formula  space group  case  method  result  lab value
PbSb2O6-type SrSb2O6  P-31m  -  r²SCAN+rVV10  bulk modulus K 106 GPa  -
RbCsTe₂O₂F₁₀  P1, #1  -  derived from HSE06, and from the study of self-trapping (r²SCAN, with the carrier's self-interaction removed), with any spin-orbit correction  calculated Eg (incl. any SOC shift) − STH level depth 1.98 eV  -
Ga₃CuNi₄  Cmmm, #65  -  DFT (r2SCAN)  bulk modulus K 180 GPa  -
YTlTe₂  R3̄m, #166  -  r²SCAN+rVV10  density 6.67 g/cm3; atomization energy per atom 4.17 eV per atom  density 6.49 g/cm³ (α-NaFeO2 type, X-ray density)
Ba3PbSe4  Pm-3m  -  r²SCAN+rVV10, harmonic  min ω_opt(Γ) (r2SCAN, < 0 if imaginary) -78 1/cm; largest vibrational wavenumber at the Brillouin-zone centre (r2SCAN, LO shift omitted) 139 1/cm; minimum r2SCAN phonon frequency at cell-doubling zone-boundary points (negative if imaginary) -79 1/cm; softest unstable phonon frequency calculated with the r2SCAN functional (negative, or 0 if there is none) -79 1/cm; r²SCAN maximum phonon frequency ω_max 171 1/cm  -
Ti₃C  P3̄m1, #164  -  DFT (r2SCAN)  magnetic moment per atom 0.00 μB per atom  -
cadmium hydroxychloride (Cd(OH)Cl)  P6₃mc, #186  -  r²SCAN+rVV10  calculated band-gap energy 3.07 eV  -
NbCuO₃  R3c, #161  -  r²SCANh  magnetic moment per atom 0.00 μB per atom  -
CdAg₂SiSe₂S₂  C2, #5  (1 0 0) surface plane  the study of adsorption in HSE06+D4 (starting from r²SCAN's structures)  CO adsorption energy (HSE06+D4) -0.28 eV  -
La3Pt3Bi4  I-43d  -  r²SCAN+rVV10  formation energy -1.02 eV per atom  -
Y₄PoTe₅  Fdd2, #43  -  r²SCAN+rVV10  magnetic moment per atom 0.00 μB per atom  -
Pt₂SeS  P4̄m2, #115  -  hybrid DFT (HSE06)  calculated minimum direct band gap 1.53 eV; calculated band gap with SOC 1.43 eV; density 10.37 g/cm3; decomposition energy (negative if stable) 16 meV per atom  -